Formula & Space group & System & Functional & Remark & Result \\
\hline
SrYAl2 & Amm2 & - & DFT (PBEsol) & without LO-TO splitting & highest Γ-point phonon frequency 309 1/cm \\
ordered Sn0.75Si0.25O2 & R-3 & - & PET-OMat-S (machine-learned potential) & - & lowest Γ-point phonon frequency excluding acoustic modes (imaginary reported as negative) 92.66 1/cm; lattice thermal conductivity (κxx + κyy + κzz)/3 at room temperature 5.523 W/(m·K); lattice thermal conductivity perpendicular to the c axis at room temperature 5.124 W/(m·K); lattice contribution to the c-axis thermal conductivity at room temperature 6.320 W/(m·K); κl,avg (300 K, no isotope scattering) 5.607 W/(m·K) \\
ordered K1.5Rb0.5CuSb & Pm & - & DFT (PBEsol) & - & ρ 3.689 g/cc; avg. NN distance rNN 3.019 Å; lattice constant a 6.400 Å; b-axis lattice constant 6.199 Å; lattice parameter c 6.802 Å; lattice angle β of the conventional cell 107.0 deg \\
HgAsP & R3m & - & DFT (PBEsol) & doubtful & lattice parameter c 21.49 Å \\
PdPt3S4 & Fmmm & - & PET-OMAD-S (machine-learned potential) & - & volume 18.3 A^3/atom \\
1T-TiSe2 & P-3m1 & - & PBEsol+DMFT & - & highest long-lived on-site d-electron moment in the paramagnetic (PM) phase 0.040 μ_B; instantaneous d-shell moment (maximum over sites) 1.471 μ_B; quasiparticle mass enhancement 1.093 \\
Ni2GeSb & P-6m2 & - & PET-OMat-S (machine-learned potential) & - & ΔEf -0.25 eV atom⁻¹ \\
ordered K0.5Rb0.5AlSi & P4mm & - & mBEEF & - & volume 26.5 A^3/atom \\
ScRhTe & F-43m & - & DFT (r2SCAN) & - & lowest Γ-point phonon frequency excluding acoustic modes (imaginary reported as negative) 168.5 1/cm; lattice thermal conductivity (κxx + κyy + κzz)/3 at room temperature 12.99 W/(m·K); κl,avg (300 K, no isotope scattering) 13.23 W/(m·K) \\
ordered GeS0.25Se0.25Te0.5 & R3m & - & HISS & - & calculated electronic band gap 0.56 eV \\
GaAlInB2N5 & Cm & -0.8% (001) biaxial strain & GW (G0W0@r2SCAN) & - & calculated lowest direct band-gap energy E_dir 3.324 eV \\
HfCu2 & P6/mmm & +0.75% biaxial strain in the (0001) plane & DFT (r2SCAN) & - & volume 14.9 A^3/atom \\
Ag2HgPbS2Te2 & Fmm2 & - & DFT (PBEsol) & - & volume 28.9 A^3/atom \\
LuO3 & Cmcm & biaxially strained by +2% in the (001) plane, cell otherwise fixed & DFT (r2SCAN) & - & avg. NN distance rNN 1.763 Å; shortest Lu–X distance (X in the first shell) 2.198 Å; maximum distance from Lu to its first-shell neighbors 2.199 Å \\
ordered Hf1.5Ti0.5CN & Pmm2 & - & BEEF-vdW & - & calculated electronic band gap 0.00 eV \\
SnWS4 & P-6m2 & - & r2SCAN+D3(BJ) & - & ΔEf -0.52 eV atom⁻¹ \\
HfTi2SiO8 & Cmm2 & under 3 GPa & DFT (LDA) & - & calculated electronic band gap 1.64 eV \\
zinc blende lead selenide & - & - & DFT (PBEsol) & - & maximum zone-centre vibrational frequency of the computational cell 135.6 1/cm \\
Sn2Bi2Te4S & Cm & - & DFT (r2SCAN) & - & average distance from Te to its 4 nearest neighbors 3.116 Å; average distance from S to its 4 nearest neighbors 2.921 Å \\
CrAg8 & I4/mmm & - & DFT (r2SCAN) & - & lattice constant a 8.693 Å; lattice parameter c 4.099 Å; ρ 9.809 g/cc; avg. NN distance rNN 2.886 Å \\
Sr2Ca2SbBiO & I4mm & ε_[001] = +2%, uniaxial & r2SCAN+D4+SOC & - & calculated lowest direct band-gap energy E_dir 0.832 eV \\
Co2Ni3Ag & P4/mmm & - & DFT (PBEsol) & - & ΔEf 0.12 eV atom⁻¹ \\
ordered ScZr0.75Ti0.25In & C2/m & - & HISS & - & magnetic moment per atom 0.64 μB/atom \\
ordered ZrNbSn0.25Ge0.75 & Amm2 & - & PET-OMat-S (machine-learned potential) & - & Hill-averaged shear modulus GH 56.05 GPa; Hill Young's modulus EH 147.9 GPa; maximum zone-centre vibrational frequency of the computational cell 273.9 1/cm; Hill-averaged Poisson ratio 0.319; longitudinal wave speed cL in a polycrystal 5.267 km s⁻¹; transverse acoustic velocity vT in polycrystalline form 2.714 km s⁻¹ \\